Within rev-vdW-DF2, triclinic Ag₄Ga₄SSe₇ (P1) (remark: doubtful: it includes the strain energy of another functional's geometry) is found to have a mixing enthalpy with respect to Pna21 AgGaS₂ and Pna21 AgGaSe₂ of 1.238 meV atom⁻¹.